DFT results

CuAlSiTe4 (space group I-4), -2% biaxial strain in the (001) plane
functional: AK13
calculated electronic band gap: 1.58 eV

WNb3C2N2 (space group P3m1)
functional: vdW-DF3-opt2
average volume per atom: 10.9 A^3/atom

NbWIr6 (space group P-6m2)
functional: DFT (PBEsol)
mean density of states in a window of roughly ±0.2 eV centred on EF: 0.448 states/eV per atom

MgCuSn2Sb4 (magnesium copper tin antimonide) (space group I-4)
functional: PET-OMAD-S (machine-learned potential)
average volume per atom: 31.5 A^3/atom

Ni-Co-Pt compound Ni3Co4Pt3 (space group P3m1)
functional: DFT-LDA
calculated electronic band gap: 0.00 eV

hcp Ni (space group P6_3/mmc), -1.5% uniaxial strain along [0001]
functional: MEAM (force field)
elastic strain energy: 2.591 meV/atom
uniaxial stress σ (positive in tension): -5.085 GPa

Mo3Ru2Ni (space group P-6m2)
functional: DFT (PBEsol)
remark: without LO-TO splitting
ω_max(Γ): 253 cm^-1

SnSc2Se2Te2 (space group Imm2)
functional: DFT (PBEsol)
average electron effective mass: 0.47 mₑ

Ta-W-Co compound Ta5WCo6 (space group Immm), on the lattice of Ta5WMo6
functional: HSE06 hybrid DFT
net magnetic moment μ: 1.01 μB per atom

CsOsF6 (cesium osmium fluoride) (space group R-3m)
functional: HSE06 hybrid DFT
remark: doubtful
hole effective mass (harmonic mean over directions): 8.503 mₑ

Li2HCl (space group R-3m), +3% biaxial strain in the (0001) plane, other dimensions held
functional: vdW-DF-cx
average electron effective mass: 0.50 mₑ

FeCl2F6 (space group R-3)
functional: LDA+U
mean density of states in a window of roughly ±0.2 eV centred on EF: 0.593 states/eV per atom
spin polarisation near the Fermi level: 96.13 %
maximum spin magnetic moment on a single atom: 2.733 Bohr magnetons

CaMoN2 (calcium molybdenum nitride) (space group Pmmn)
functional: HLE17
mean density of states in a window of roughly ±0.2 eV centred on EF: 0.348 states/eV per atom

SrCa5Ir2O12 (strontium calcium iridium oxide) (space group P1)
functional: SOGGA
net magnetic moment μ: 0.30 μB per atom

Ni-Al compound Ni3Al4 (space group R-3m)
functional: MACE-MPA-0 (machine-learned potential)
formation enthalpy: -0.31 eV atom⁻¹

Mn-Au-Sn compound MnAu2Sn (space group Fm-3m)
functional: PBEsol+DMFT
max. long-lived d moment (PM state): 3.847 Bohr magnetons
largest instantaneous d-electron local moment: 3.921 Bohr magnetons